Formula  Space group  Case  Method  Remark  Result
W(110) at a terrace loading of 3.5 F/nm²  -  etch step *WF + *F → WF2(g) (the W is an adatom, and takes F from the terrace), cell area 1.13 nm²  RPBE//r2SCAN+rVV10  not checked against measurements  activation barrier 0.47 eV; reverse barrier (from the adsorbed products) 0.60 eV
amorphous oxide with a metal composition of In:Ga:Zn = 1:3:2  -  Ga atom (with a share of the trapped electrons; neighbours O at 1.83, 1.90 and 1.99 Å; nearest metal In at 2.57 Å; 2.92 Å from the defect) at interstitial H (charge -1; as a hydroxyl; nearest metals Zn at 2.4 Å, Zn at 2.5 Å, Zn at 2.8 Å, In at 2.9 Å and Ga at 2.9 Å)  r2SCAN ΔSCF  not checked against measurements; a learned potential made the glass; metals trap two of the electrons, and in HSE06 such forms are almost never as stable as charge +1; without the cell's charged background, about 0.2 eV higher per unit of positive charge  core-level Ga 2p binding-energy shift (relative to its element's mean in the defect-free film) -0.54 eV
Lu<sub>3</sub>Pd<sub>4</sub>  R-3, rhombohedral  r²SCAN geometry  r2SCAN + Boltzmann transport with a constant mean free path  not checked against measurements  transverse orbital magnetoresistance Δρ/ρ (averaged over three axes, with field times mean free path at 100 T nm) 2.6 %; transverse orbital magnetoresistance Δρ/ρ (averaged over three axes, with field times mean free path at 1000 T nm) 56 %; longitudinal orbital magnetoresistance Δρ/ρ (averaged over three axes, with field times mean free path at 100 T nm) 1.3 %; longitudinal orbital magnetoresistance Δρ/ρ (averaged over three axes, with field times mean free path at 1000 T nm) 26 %
zincblende AlN with 16.7% B cation substitution  -  σ = 0, single SQS configuration, Al<sub>40</sub>B<sub>8</sub>N<sub>48</sub>  HSE06 on r2SCAN+rVV10 geometries  not checked against measurements  highest filled level relative to the wurtzite phase's (aligned at the anions) -0.15 eV; lowest empty level relative to the wurtzite phase's (aligned at the anions) -1.68 eV
MoC  P-6m2, hexagonal  copper diffusion via vacancies, Mo-site substitutional–vacancy pair, vacancy also on the Mo site  r2SCAN  -  Bader charge of Cu (at the transition state) 0.54 e; magnetic moment of Cu (at the transition state) 0.0 μB; relaxation volume (at the transition state) -0.4 Å³; shortest Cu-C distance (at the transition state) 2.25 Å; shortest Cu-Mo distance (at the transition state) 2.78 Å
reaction Rh(cod)(Cp)* → Rh(cyclo[CH2CH2CHCHCH2CHCHCH])(Cp)* + H* on Rh(111) precovered with 5.1 H per nm²  -  1.57 nm² cell, cod: 1,5-cyclooctadiene  harmonic transition-state theory on r2SCAN+rVV10//rev-vdW-DF2  the same calculation in rev-vdW-DF2 missed its lab check on clean surfaces' barriers; any barrier to entering the layer is left out; the slab's lower magnetic state isn't used; may be too fast, as any rise to the separated fragments isn't counted  log10 of the reaction probability per collision from the gas (300 °C, if the layer doesn't block it) 0.0
sellaite (MgF<sub>2</sub>)  -  silicon substituting for fluorine (Si<sub>F</sub>)  r2SCAN with HSE06 band edges  a charge may not be stable; a further charge may be stable  lowest stable charge -3 e
amorphous oxide with a metal composition of In:Ga:Zn = 2:1:2  -  O atom (bonded to 1 In, 1 Ga and 1 Zn; 3.13 Å from the defect) at an O vacancy (charge 0; the missing O was bonded to 1 In, 1 Ga and 2 Zn; nearest metals Zn at 1.6 Å, Ga at 1.8 Å, Zn at 1.8 Å, In at 2.9 Å and Zn at 3.4 Å)  r2SCAN  not checked against measurements; a learned potential made the glass; with the core hole its sign may differ  initial-state O 1s binding-energy shift (relative to its element's mean in the defect-free film) -0.16 eV; initial-state O 1s binding-energy shift (relative to the same atom without the defect) -0.07 eV
amorphous InGaZnO<sub>4</sub> with a low mass density of 5.24 g cm⁻³  -  Ga atom (bonded to 4 O; 3.78 Å from the defect) at interstitial H (charge -1; as H on metal; nearest metals In at 1.9 Å, In at 2.1 Å, Ga at 3.1 Å, Zn at 3.3 Å and Zn at 3.5 Å)  r2SCAN  not checked against measurements; a learned potential made the glass; usually not the lowest form at this charge; without the cell's charged background, about 0.2 eV higher per unit of positive charge; with the core hole its sign may differ  initial-state Ga 1s binding-energy shift (relative to its element's mean in the defect-free film) -0.33 eV; initial-state Ga 1s binding-energy shift (relative to the same atom without the defect) -0.12 eV
amorphous In-Ga-Zn oxide (In:Ga:Zn = 2:1:1)  -  O atom (bonded to 1 Ga and 2 Zn; to 1 Ga and 3 Zn without the defect; 3.53 Å from the defect) at interstitial H (charge -1; as a hydroxyl; nearest metals Ga at 2.3 Å, Ga at 2.4 Å, Zn at 2.6 Å, Zn at 2.6 Å and Zn at 2.6 Å)  r2SCAN  not checked against measurements; a learned potential made the glass; it may ionize in a larger cell; metals trap two of the electrons, and in HSE06 such forms are almost never as stable as charge +1; without the cell's charged background, about 0.2 eV higher per unit of positive charge; with the core hole its sign may differ  initial-state O 1s binding-energy shift (relative to its element's mean in the defect-free film) 0.00 eV; initial-state O 1s binding-energy shift (relative to the same atom without the defect) 0.12 eV
gaseous CrOCl  -  name: chlorooxochromium  CCSD(T)//ωB97X-D3(BJ)  not checked against measurements  vertical ionization energy 9.43 eV; vertical electron affinity 1.56 eV; adiabatic electron affinity 1.80 eV
Mn at the Σ9 (221)[1-10] symmetric tilt grain boundary in fcc Ir  -  substituting for Ir, 2.25 solute atoms per nm²  LDA  -  magnetic moment of the Mn solute 2.51 μB
cubic BAs  F-43m  Ge on B's site, charge +1, atom: As with 3 B at 2.05 Å and 1 Ge at 2.32 Å, 2.3 Å from the defect  PBEsol ΔSCF on r2SCAN geometries  such values missed their lab check  core-level As 3d binding-energy shift (relative to the perfect crystal) 0.58 eV
fluorinated bixbyite Y2O3(111), with 3.1 F per nm²  -  reaction Y(CH3)2* + F* → Y vacancy + YF(CH3)2(g) at a top Y atom (originally bonded to 3 O and 3 F), 1.94 nm² cell  RPBE//r2SCAN+rVV10  not checked against measurements; a state may be metastable  desorption energy of the etch product 5.20 eV
amorphous oxide with a metal composition of In:Ga:Zn = 3:2:1  -  Ga atom (neighbours O at 1.82, 1.87, 1.88 and 1.90 Å; nearest metal Zn at 2.99 Å; 2.31 Å from the defect) at an O vacancy (charge +1; the missing O was bonded to 2 In and 2 Ga; nearest metals In at 2.1 Å, Ga at 2.3 Å, In at 2.3 Å, Ga at 2.4 Å and In at 3.0 Å)  r2SCAN  a learned potential made the glass; it may ionize in a larger cell; this form is never the stable one in HSE06  net s spin on the atom (in its PAW sphere) 0.005 electrons; net p spin on the atom (in its PAW sphere) 0.002 electrons; net d spin on the atom (in its PAW sphere) 0.002 electrons
gas-phase dissociation MeCN → CMe + N  -  parent molecule: acetonitrile  CCSD(T)//ωB97X-D3(BJ)  not checked against measurements  bond dissociation energy at 0 K 9.14 eV